Simulation summary

Formula & Symmetry & Method & Heat of formation [eV per atom] \\
\hline
LaYRu & I4mm & r²SCAN+rVV10 & -0.22 \\